{"compound": "CsKBi4", "space_group": "P63mc", "method": "r2SCAN", "V/N [Å^3/atom]": 37.8}
{"compound": "orthorhombic NiSr2H2O2", "space_group": "Fmmm, no. 69", "method": "r2SCAN", "net magnetic moment μ [μB per atom]": 0.00}
{"compound": "orthorhombic Cr2B3O8", "space_group": "I212121, no. 24", "method": "r2SCAN+U", "V/N [Å^3/atom]": 7.8}
{"compound": "cubic RhAsS", "space_group": "P213, no. 198", "method": "QSGW", "lowest direct quasiparticle bandgap at the QSGW level [eV]": 2.15}
{"compound": "CsRbH2", "space_group": "R-3m", "method": "G0W0 from r2SCAN, before the exciton", "one-shot GW bandgap before subtracting the exciton binding energy [eV]": 4.90}
{"compound": "monoclinic CaGeSiO5", "space_group": "C2/c, no. 15", "method": "r2SCAN", "ρ [g cm⁻³]": 4.24, "formation energy with respect to competing phases [meV/atom]": -9, "cohesive energy [eV/atom]": 5.85}
{"compound": "orthorhombic ReCr3B2", "space_group": "Pma2, no. 28", "method": "r2SCAN", "net magnetic moment μ [μB per atom]": 0.15}
{"compound": "rhombohedral cuprous hexafluorophosphate", "space_group": "R-3, no. 148", "method": "HSE06", "calculated E_g^dir [eV]": 3.82}
{"compound": "tetragonal AlNiRbF7", "space_group": "P4mm, no. 99", "method": "r2SCAN", "calculated band gap [eV]": 0.00}
{"compound": "orthorhombic ordered Cs0.2K0.8Br", "space_group": "Pmmn, no. 59", "method": "r2SCAN+rVV10", "V/N [Å^3/atom]": 37.4}
{"compound": "orthorhombic Ni4CoBaAs3", "space_group": "Cmcm, no. 63", "method": "r2SCAN", "V/N [Å^3/atom]": 15.5}
{"compound": "orthorhombic WFeHg2O6", "space_group": "Imm2, no. 44", "method": "r2SCAN+U", "E_form [eV/atom]": -1.36}